At the level of a mean-field microkinetic model on optB88-vdW//rev-vdW-DF2 (worse than guessing on published processes), thermal Ni(CH2CHCH2)Cp/O3 ALD of Ni on Ni(111) (doses: 10 Pa for 2 s then 100 Pa for 10 s, with 5 s purges) (remark: this model missed its lab check; the growth of metal is probably false, as such processes give oxides; the model has no sink for the precursor's carbon, so any that stays limits growth; saturation is unsure, as dense layers rebuild the surface; no growth of Ni, with solid C favoured; that may be false, as this functional puts deposition too far uphill) shows a net growth per cycle (GPC) of Ni at 100 °C of 0.00 atoms/nm² and a net growth per cycle (GPC) of Ni at 200 °C of 0.00 atoms/nm².

At the level of a mean-field microkinetic model on r2SCAN+rVV10//rev-vdW-DF2 (worse than guessing on published processes), thermal ALD of NiSi on Ni/Si-terminated NiSi(010) (axes b < a < c) from Ni(CH2CHCH2)Cp, then SiH2Cl2 (doses: 10 Pa for 2 s then 100 Pa for 10 s, with 5 s purges) (remark: this model missed its lab check; growth from the precursor alone may be false; the precursor already loosens a ligand as it lands; the model has no sink for the precursor's carbon, so any that stays limits growth; some by-products' volatility is assumed; saturation is unsure, as dense layers rebuild the surface; no growth of NiSi, with solid SiC favoured; that may be false, as this functional puts deposition too far uphill; a gap in growth may be false, as a full layer can jam in the model) shows a net growth per cycle (GPC) of Ni at 400 °C of 0.00 atoms/nm² and a net growth per cycle (GPC) of Si at 400 °C of 0.00 atoms/nm².